Computed values

## gaseous BBr3(C2H4)
PBE0-D3(BJ) results
d(B-Br), centre to ligand: 1.897 Å
d(B-C), centre to ligand: 3.514 Å
IAO partial charge of the central B atom: -0.04 e
q(B) of the central atom from Bader analysis: 1.68 e

## a Si dangling bond (backed by two Si and one O) with added Cl near the interface of HfO2/SiO2 on Si(001), 0.6 Å into the Si from interface 1, the upper (001) face of Si against SiO2
HISS results
remark: one site in one model; the site was built around H, so may be tight; a lower structure may be missing; not checked against measurements
energy required to remove the Cl atom to a free neutral atom at fixed defect charge 0: 3.87 eV
binding energy E_b with respect to a free Cl atom (E_F at the Si VBM, E_b > 0 if bound): 3.37 eV
Cl detachment energy to a free atom (electron chemical potential at Si midgap, positive if bound): 3.87 eV
Cl detachment energy to a free atom (electron chemical potential at the Si conduction band bottom, positive if bound): 3.87 eV